Compound  System  Method  Remark  E$_{seg}$ at the most stable segregation site, relative to a substitutional site in bulk CuAl$_2$ (negative if bound) [eV]
S_Al at the coincidence-site-lattice interface between Al-terminated θ-CuAl$_2$(001) and N-terminated WC-type TaN(0001)  Γ = 1/1.08 atoms/nm², 3:15 interface supercell, twisted by 15°, TaN lattice strained 0.1% and -3.7%  RPBE  not checked against measurements; an idealized interface, with no sites tried inside the TaN; the solute relaxes over 1 Å off that site  -1.35
W substituting for Cu at the (211) twin boundary in θ-CuAl2  one solute atom per 0.74 nm²  DFT-r2SCAN  not checked against measurements  -0.73
Mn substituting for Cu at the Al-terminated θ-CuAl$_2$(001)/bilayer graphene coincidence interface  a single solute atom per 1.08 nm², 3:20 in-plane cell ratio, misoriented by 15°, graphene strained 3.5%/-0.4%  RPBE+D4  not checked against measurements; an idealized interface, with no sites tried inside the graphene; its dispersion energy is unsure; its electronic state is unsure  0.06
P substituting for Al at the coincidence interface of Al-terminated θ-CuAl2(001) with Ti(0001)  one solute atom per 1.08 nm², matched at 3:15 surface cells, rotated by 15°, Ti strained by 0.1% and -3.6%  RPBE  not checked against measurements; an idealized interface, with no sites tried inside the Ti; the partner has distorted; may depend strongly on the coverage; the interface was relaxed in a higher electronic state; the solute relaxes over 1 Å off that site  -1.28